{"compound": "S substituting for Al at the Σ5 (210)[001] symmetric tilt grain boundary in CsCl-type RuAl", "system": "one solute atom per 1.19 nm²", "method": "r²SCAN", "remark": "not checked against measurements", "segregation energy at the most stable site, relative to a substitutional site in bulk RuAl (negative = favorable segregation) [eV]": -1.03}